Task: estimate the PBEsol result for the (110) surface plane of rocksalt GaN (4.5 Å slab).
Answer: specific surface energy 2.24 J m-2

Q: What does HSE06 give for the (010) surface plane of Ga₂La₅ [Ibam] (15.0 Å slab)?
A: The calculated VBM–CBM gap is 0.00 eV.

Q: What does BEEF-vdW give for the (001) surface of Ti5Ru6As [Immm] (6.4 Å film)?
A: The N(E) within ~0.2 eV of EF is 0.809 states/eV per atom.

Task: estimate the r2SCAN result for AlPd₆La₂ [P-3m1].
Answer: heat of formation -0.89 eV atom⁻¹